- MgBeTe2 (space group Pmn21, No. 31): r2SCAN+rVV10 and r2SCAN elastic stiffness C44 30.4 GPa, elastic stiffness C55 28.2 GPa, elastic stiffness C66 14.1 GPa
- SrGaF5 (space group C2/c, No. 15): r2SCAN (remark: without LO-TO splitting) highest Γ-point phonon frequency 600 cm^-1
- Nb3Se4 (space group P63/m, No. 176), temperature: 600 K: r2SCAN median speed of the phonons responsible for heat conduction along the easiest heat-flow direction 1.9 km/s, median phonon lifetime (heat-carrying modes, κ_max direction) 5.9 ps
- silver bismuth telluride (space group R-3m, No. 166): r2SCAN with spin–orbit coupling (remark: The undoped crystal's own electrons and holes change the coefficient by 10 μV/K or more up to 10²⁰ per cm³ at 300 K, up to 10²⁰ at 600 K and up to 10²¹ at 900 K, and the second set's often at heavier doping and lower temperature too. Those values hang on the overlap, and on giving electrons and holes the same relaxation time. r2SCAN can close a real gap. HSE06 gives these bands a gap of 0.15 eV) Seebeck coefficient at zero doping and T = 300 K 20 μV/K, Seebeck coefficient at zero doping and T = 600 K 23 μV/K, Seebeck coefficient at zero doping and T = 900 K 17 μV/K